First-principles data

Task: estimate the DFT-PBEsol result for the (100) surface of orthorhombic Ni2GaSb (Pmn21) (3.7 Å film).
Answer: E_vac − EF 4.51 eV

Task: estimate the DFT-r2SCAN result for neutral Ti on the W site (TiW) in orthorhombic TiWN2 (Pmm2) (32-atom cell, from the pure elements).
Answer: E_form -1.98 eV

Task: estimate the DFT-PBEsol result for cubic Zn4Te3S (P-43m).
Answer: cell volume per atom 25.6 Å³ per atom

Task: estimate the DFT-PBE result for tetragonal RuCuAl4 (P4/nmm).
Answer: B0 106 GPa